Calculated properties

OFR2 predicts that Sr$_{2}$PtCoSi$_{2}$ (P$\bar{4}$m2, no. 115) has a mean atomic volume of 23.1 A^3/atom.